DFT results

CaNa2SiSe4 (space group No. 121) by r2SCAN meta-GGA -> mean electron mass 0.49 electron masses